Q: What does transition-state theory on ωB97M-V//r2SCAN+rVV10 give for the reaction Mo(CO)6 → Mo(CO)5* + CO at a full inhibitor layer of HCOOH (bound by HCOOH + OH* → CHO2* + H2O; 4.5 per nm²), less one molecule per cell, on a-Al2O3 with a surface OH coverage of 7.2 per nm² (1.11 nm² cell, gas at 10 Pa) (remark: not checked against measurements; one patch of a glass that a learned potential made; the slab has a lower form; with estimated vibrations)?
A: The log10 of the net rate per site in s⁻¹, ignoring competing reactions (150 °C) is -7.4, the log10 of the net rate per site in s⁻¹, ignoring competing reactions (250 °C) is -5.9 and the log10 of the net rate per site in s⁻¹, ignoring competing reactions (350 °C) is -4.9.

Task: estimate the hybrid DFT (HSE06) result for a regular Hf atom (as a self-trapping site) near the interface of amorphous HfO2 on amorphous SiO2 (1.7 Å into the amorphous HfO2 from interface 1, at a site bonded to 6 O) (remark: one site in one model).
Answer: net spin moment (charge state 0) 0.00 μB

Task: estimate the B2GP-PLYP-D3(BJ)//ωB97X-D3(BJ) result for the electron-impact fragmentation of Mo(NH2)4 gas into the positive ion Mo(NH2)3⁺ and the negative ion NH2⁻ (remark: not checked against measurements).
Answer: thermochemical threshold energy at 0 K 9.01 eV

Task: estimate the ωB97X-D3(BJ) result for gaseous Nb(NtBu)Cl⁻ (quartet, anion of: (tert-butylimido)chloroniobium) (remark: a ground state's spin is unsure).
Answer: zero-point energy 3.443 eV

Task: estimate the harmonic transition-state theory on RPBE//rev-vdW-DF2 result for SiI3OC(CH3)(CHC(CH3)(O))* → SiI2OC(CH3)(CHC(CH3)(O))* + I* on the Si-terminated IrSi(011) surface (b < a < c) (remark: the barrier may be too low, as DFT didn't follow the whole path).
Answer: log10 of the backward rate constant in s⁻¹ (300 °C, per site at unit coverages) -3.6 and log10 of the reaction probability per collision from the gas (300 °C) -6.6

Task: estimate the r2SCAN+rVV10 result for trisilylamine adsorbed on bare CoSi2(111), ending in a Si-Co-Si trilayer (coverage 0.91 per nm², intact) (remark: at best metastable, as a reacted form is lower in r2SCAN+rVV10).
Answer: shortest bond from adsorbate N to surface Si 2.04 Å, largest change in Si-N bond length on adsorption 0.084 Å and largest change in Si-H bond length on adsorption -0.012 Å

Task: estimate the r2SCAN ΔSCF result for Cl on Se's site next to N on Se's site in 2H-WSe2 (P63/mmc) (2H polytype, at the measured lattice, charge 0, atom: N with 3 W at 2.00 Å, part of the defect) (remark: such values missed their lab check).
Answer: core-level N 1s binding-energy shift (relative to N on Se's site at charge -1) 0.64 eV, initial-state part of the N 1s shift (relative to N on Se's site at charge -1) 0.59 eV and final-state (screening) part of the N 1s shift (relative to N on Se's site at charge -1) 0.05 eV

Task: estimate the DFT-PBEsol result for the Σ5 (790)/(11 -3 0)[001] asymmetric tilt grain boundary in bcc W (remark: not checked against measurements).
Answer: work of separation 5.21 J/m²

Q: What does hybrid DFT (HSE06) give for Cu on Hf's site in HfZrO4 (Pc) (polar orthorhombic phase, Hf and Zr in alternate (001) planes, charge +1, spin 2, about C1 symmetry, nucleus: O with 1 Cu at 1.94 Å and 2 Zr at 2.04 to 2.16 Å, 1.94 Å from the atom with the most spin) (remark: this charge is never the stable one; a lower, rearranged state exists)?
A: The net p spin on the atom (in its PAW sphere) is 0.222 electrons.

Q: What does hybrid DFT (HSE06) give for H interstitial in amorphous In-Ga-Zn-O (In:Ga:Zn = 2:2:1) (168-atom sample no. 7) (remark: a learned potential made the glass; the activation energy is too high, to judge by measurements)?
A: The long-range migration barrier from the deepest site (charge +1) is 1.32 eV.

Task: estimate the ωB97M-V/C-PCM//B3LYP-D4 result for the aqueous cleavage of the Sn-O bond of Sn(CH3)(OH)2-OSn(OH)2CH3 (a cluster model of a tin-oxo resist) by H2SO4 (3 further explicit waters, etchant at 1 mol/L, its parts already together, a path on which the metal first binds the new group) (remark: this method missed its lab check; the metal has fewer neighbors than in many solids, so may react far more easily than its film; the metal may hold too few waters; ωB97M-V's barriers on metals are below measured ones; forms with a further bridge, which can be much lower, were left out).
Answer: Gibbs energy barrier at 25 °C (largest rise from the reactants or any minimum reached first) 37.5 kJ/mol and log10 of the Eyring rate per bond in s⁻¹ (25 °C, 1 mol/L of preassociated etchant) 6.2

Task: estimate the r2SCAN-D4//ωB97X-D3(BJ) result for electron-attachment-induced OH loss from gas-phase AsO(OH) giving AsO⁻ (remark: not checked against measurements).
Answer: thermochemical threshold energy at 0 K 2.43 eV